First-principles data

Calculations on the reaction O-H* + Ru(EtCp)(dmpd) → O-Ru(EtCp)* + Hdmpd (Ru(EtCp)(dmpd) = (2,4-dimethylpentadienyl)(ethylcyclopentadienyl)ruthenium) on amorphous Ta2O5 with 4.7 OH/nm² (slab cell with a surface area of 1.27 nm²) with r2SCAN+rVV10 (remark: not checked against measurements; one patch of a glass that a learned potential made; the slab has a lower form) yield an E(adsorbed products) − E(separated reactants) of -1.00 eV, a reaction energy between isolated reactants and isolated products of 1.00 eV, a net reaction energy with reactants and products at infinite separation and the surface annealed of 0.16 eV and a gaseous product desorption energy of 2.00 eV.
With optB88-vdW//r2SCAN+rVV10, we obtain for a full inhibitor layer of phenylphosphonic acid (bound by PhPO3H2 → PC6H6O3* + ½ H2) on pristine Mo(110) (1.54 nm² surface unit cell, packing density 2.0 molecules/nm²) (remark: r2SCAN+rVV10 missed its lab check on layers' densities and losses) an average reaction energy per molecule of -4.80 eV and a reaction energy of putting back the most weakly held molecule of -5.00 eV.
With rev-vdW-DF2, we obtain for the reaction MoF* + H* → Mo* + HF* on Mo/N-terminated β-Mo2N(001) (remark: the saddle is only one stage's, and another may be higher; DFT didn't follow the whole path) a molybdenum-fluorine distance in the activated complex (bond being broken) of 3.84 Å, a F–H distance in the transition state, forming bond of 0.96 Å, a TS imaginary mode frequency with a frozen slab (absolute value) of 47 cm⁻¹, a net Bader charge of the adsorbate at the transition state of -0.12 e and a zero-point energy contribution to the forward activation barrier of 0.11 eV.
With PBEsol on HSE06 geometries, we obtain for a Si vacancy (charge 0; 1.8 Å into the Si from the interface; nearest its centre are O at 1.2 Å, Si at 2.2 Å and Si at 2.3 Å) in a stack of (001)Si/Si4O5N2 structure (remark: atoms' shifts narrowly missed their lab check; one small model of the interface; atoms move off their sites) an initial-state ΔBE(Si 2p) due to the defect (single atom, lower ΔBE of 2 site types 3.7 Å from defect center) of 0.11 eV, an initial-state Si 2p core-level shift (CLS) in binding energy due to the defect for a single atom at 3.7 Å from its centre (higher in value of 2 inequivalent sites there) of 0.51 eV, a defect-induced initial-state O 1s CLS of a single atom at 3.7 Å from the centre of the defect of -0.20 eV, a defect-induced initial-state O 1s CLS of a single atom at 3.8 Å from the centre of the defect of 0.54 eV, a defect-induced initial-state Si 2p binding-energy shift for one atom 3.9 Å from the defect center (3rd highest value among 3 site types at that distance) of -0.32 eV and a defect-induced chemical shift of the silicon 2p binding energy (initial state, one atom, 2nd highest value among 3 environments at 3.9 Å from the defect centre) of -0.22 eV.
Calculations on Al/Ta co-doped orthorhombic Pbcn HfO2 with 6.25% Al and 6.25% Ta on the cation sites (relaxed lattice parameters and positions (zero stress), one Hf28Al2Ta2O64 SQS, no configurational averaging) with r2SCAN+rVV10 (remark: not checked against measurements) yield an energy above the polar orthorhombic phase (Pca2_1) of 23.7 meV per formula unit.
Calculations on NO adsorbed on Si-terminated PtSi(011) (axes b < a < c) with detailed balance with unit sticking on optB88-vdW//rev-vdW-DF2 (remark: the same calculation in rev-vdW-DF2 missed its lab check on binding energies) yield a log10 of the desorption rate constant in s⁻¹ at 200 °C of 2.4, a log10 of the desorption rate constant in s⁻¹ at 300 °C of 4.9 and a log10 of the desorption rate constant in s⁻¹ at 400 °C of 6.6.
Calculations on N migration by the interstitial mechanism in β-Ga2O3 (space group C2/m) (path: the lowest for long-range travel along one line, charge +3) with hybrid DFT (HSE06) (remark: a rival form or path lies close; not checked against measurements) yield a pressure derivative of the migration barrier, dE_m/dP of -0.1 Å3, a dE_m/dε for in-plane biaxial strain, (001) plane (ε > 0 in tension) of -46 meV/% and a slope of the hopping barrier versus tensile strain for uniaxial loading along [100] of 14 meV/%.
Calculations on Ti_In-H complex near the a-HfO2/a-In3GaZn2O8 interface (distance from interface 1 into the amorphous In3GaZn2O8: 3.1 Å) with DFT (r2SCAN) (remark: one site in one model; shallow levels aren't counted) yield a charge state stable throughout the band gap of amorphous In3GaZn2O8 of 2 e.
With ωB97M-V/C-PCM//B3LYP-D4 with no outer waters, we obtain for the aqueous equilibrium [In(HO2)(H2O)5]²⁺ + HO2⁻ ⇌ [In(HO2)2(H2O)5]⁺ (ligand, in any protonation state: peroxide) (remark: the same calculation in ωB97M-V/SMD missed its lab check) a log10 of the stability constant at 25 °C of 23.4.
Calculations on a monovacancy paired with aluminum at a substitutional site in c-silicon (spin state with total moment 1 μB for defect charge 0 and 2 μB for defect charge -1) with DFT (r2SCAN) (remark: the spin is unsure; such values missed their lab check) yield a Franck–Condon shift dFC in charge state 0, from the geometry of charge state -1 of 0.02 eV, an electron–phonon coupling strength (Huang–Rhys factor) in charge state 0, from the geometry of charge state -1 of 0.67, an effective phonon energy at charge 0, 0/-1 configuration coordinate of 27 meV, a Franck–Condon shift dFC in charge state -1, from the geometry of charge state 0 of 0.02 eV, an electron–phonon coupling strength (Huang–Rhys factor) in charge state -1, from the geometry of charge state 0 of 0.71 and an effective phonon energy at charge -1, 0/-1 configuration coordinate of 28 meV.
Calculations on a C atom (bonded to H, 2 C and Pt; one of 3 alike) of intact adsorbed Pt(MeCp)Me3 on bare amorphous InGaZnO4 (coverage 0.86 per nm²) with r2SCAN+rVV10 (remark: one small patch, and a learned potential made the glass) yield an internuclear distance of the carbon-hydrogen bond of 1.08 Å, a C-C bond length (min) of 1.42 Å, a maximum C–C bond length of 1.45 Å, an internuclear distance of the carbon-platinum bond of 2.37 Å and a perpendicular height above the outermost heavy atom of the adsorbate-free substrate of 1.0 Å.
With r2SCAN+rVV10//rev-vdW-DF2, we obtain for CH3CH2O adsorbed on Ru(0001) precovered with 1.9 (Cp) per nm² (1.59 nm² cell) (remark: the same calculation in rev-vdW-DF2 missed its lab check on clean surfaces; the clean surface's cell may differ in width) an E_ads − E_ads(clean surface), positive if weaker of 0.23 eV.
With ωB97M-V//PBE0-D3(BJ), we obtain for the gas-phase reaction ZnPh2 → ZnPh + Ph (remark: not checked against measurements) a bond dissociation enthalpy at 298 K of 350.5 kJ/mol, a Gibbs free energy change of the reaction at 298 K and 1 bar of 295 kJ/mol, a Gibbs free energy change of the reaction at 500 K and 1 bar of 255 kJ/mol and a Gibbs free energy change of the reaction at 700 K and 1 bar of 215 kJ/mol.
With rev-vdW-DF2//r2SCAN+rVV10, we obtain for MoOCl4 adsorbed on a full inhibitor layer of butanethiol (bound by BuSH → C4H9S* + ½ H2; 5.6 per nm²) on pristine TiN(100) (slab cell with a surface area of 1.78 nm²) (remark: not checked against measurements; its electronic state is in doubt; the adsorbed precursor is ionized, so this holds only at about one per cell; the reference layer relaxed to a lower form) a non-dissociative adsorption energy (negative if bound) of -0.97 eV.
Calculations on Zr-doped monoclinic HfO2 (P21/c) with 50% of cation sites substituted (relaxed lattice parameters and positions (zero stress), one Hf16Zr16O64 SQS, no configurational averaging) with DFT-PBEsol yield a mean static dielectric constant at fixed strain of 19.4, a lowest principal clamped static permittivity ε^S of 15.9, a middle eigenvalue of the static dielectric tensor at fixed strain of 20.1 and a highest principal component of the static clamped-strain permittivity of 22.2.
With a collision-limit estimate on r2SCAN-D4//PBE0-D3(BJ), we obtain for the gas-phase reaction Si(CH2SiMe3)(NMe2)3 → Si(NMe2)3 + CH2SiMe3 (remark: not checked against measurements) a common logarithm of an upper bound on the high-pressure-limit rate constant in s⁻¹ at 200 °C of -16.6, a common logarithm of an upper bound on the high-pressure-limit rate constant in s⁻¹ at 300 °C of -9.9 and a common logarithm of an upper bound on the high-pressure-limit rate constant in s⁻¹ at 400 °C of -5.1.
Calculations on Si2H6 adsorbed on the bare (110) facet of W (adsorbed as the whole molecule, 0.88 per square nanometre) with RPBE (remark: partly dissociated, with a bond stretched by over 18%; at best metastable, as a reacted form is lower in r2SCAN+rVV10) yield a length of the shortest adsorbate-to-surface Si-W bond of 2.50 Å.
With r2SCAN-D4/SMD//B3LYP-D4, we obtain for the cleavage of the Si–Sn bond by aqueous OH⁻ in the SiH2(OH)-SnH3 cluster model of SiGeSn (3 additional explicit water molecules, 1 M etchant, associative mechanism) (remark: this method missed its lab check; the change with temperature is unreliable) a log10 of the pseudo-first-order Eyring rate constant per bond in s⁻¹ at 80 °C and 1 mol/L etchant of 4.3.
Calculations on hydrogen in an interstitial position in VN (vanadium nitride) (space group P-6m2) (1 bar H2 atmosphere, in the absence of compound formation) with RPBE on rescaled r2SCAN geometries (remark: not checked against measurements) yield a log₁₀ ceq (dissolved H atoms per host atom, T = 100 °C) of -19.8, a log₁₀ ceq (dissolved H atoms per host atom, T = 400 °C) of -12.7 and a log₁₀ ceq (dissolved H atoms per host atom, T = 800 °C) of -9.5.
Calculations on the aqueous conversion of [La(HO2)(OH)(H2O)6]⁺ (distorted capped square antiprismatic, singlet, ligand bound by 1 O and 1 OH, protonated at coordinated O) to [La(HO2)(OH)(H2O)3]⁺ (trigonal prismatic, singlet, ligand bound by 1 O and 1 OH, protonated at coordinated O) (balanced by liquid water; ligand, in any protonation state: peroxide) with ωB97M-V/SMD//B3LYP-D4 with no outer waters (remark: not checked against measurements) yield a ΔG° at 25 °C of -6.0 kJ/mol.
Calculations on (Ga, Ta):ZrO2, antipolar orthorhombic Pbca, Ga/(all cations) = 3.12%, Ta/(all cations) = 3.12% (relaxed lattice parameters and positions (zero stress), one Zr30GaTaO64 SQS, no configurational averaging) with HSE06 on r2SCAN+rVV10 geometries (remark: not checked against measurements) yield an E_HOMO − E_HOMO(polar Pca2_1 phase), anion-aligned of -0.09 eV and a ΔEC relative to the polar Pca21 phase (aligned at the anions) of -0.14 eV.
With PBE0-D3(BJ)//ωB97X-D3(BJ), we obtain for the gas-phase dissociative electron attachment e⁻ + Hf(OtBu)3 → Hf(OtBu)2 + OtBu⁻ (remark: not checked against measurements) a thermochemical reaction threshold ΔE(0 K) of 3.30 eV.
Calculations on incorporated water (one molecule, as H2O or two hydroxyls) in amorphous In-Ga-Zn-O with [In]:[Ga]:[Zn] = 1:2:1 (at a site beside a void where it rests at charge 0 as two hydroxyls, with O bonded to Ga at 1.83 Å, In at 2.09 Å, and O bonded to In at 2.13 Å, In at 2.28 Å) with DD-PBE0 (remark: a learned potential made the glass; not checked against measurements, and a related check on crystals missed; one site in one model) yield a reaction energy for dissociation of the molecule into two hydroxyls of -0.62 eV.
With DFT-PBEsol, we obtain for SiC (silicon carbide) (space group P63mc) (polytype 4H, tensile axis [2-1-10], other σij = 0) (remark: the same calculation in r2SCAN missed its lab check) an ideal tensile strength σ_ideal at the first Cauchy stress maximum of 55.9 GPa.